## Mg3Ga2SnO8 [Cm], Cu substituting for Mg (site 1 of 3), 1 in 6
hybrid DFT (HSE06) results
computed largest eigenvalue gap in the neighborhood of the Fermi level: 3.166 eV
computed energy separation between the highest filled and lowest empty states: 3.166 eV
M_tot per cell: 1 μ_B
maximum spin magnetic moment on a single atom: 0.790 μ_B

## Zr3Pd4Sb4 [I-42m], neutral Sb interstitial, 33-atom cell
hybrid DFT (HSE06) results
computed largest eigenvalue gap in the neighborhood of the Fermi level: 0.691 eV
computed energy separation between the highest filled and lowest empty states: 0.000 eV

## Pb2SnSeTe2 [P1], neutral Pb-on-Sn antisite (next to 1 Se and 5 Te), 24-atom cell
hybrid DFT (HSE06) results
remark: doubtful: the cells may differ in a second way, such as a distortion that only some of them made, so their differences needn't come from the stated change
computed largest eigenvalue gap in the neighborhood of the Fermi level: 0.518 eV
computed energy separation between the highest filled and lowest empty states: 0.518 eV

## rhombohedral MgMn2SnO6 [#146], neutral Sn on the Mn site (Sn_Mn) (site 1 of 2), 40-atom supercell
HISS results
remark: doubtful
computed largest eigenvalue gap in the neighborhood of the Fermi level: 1.677 eV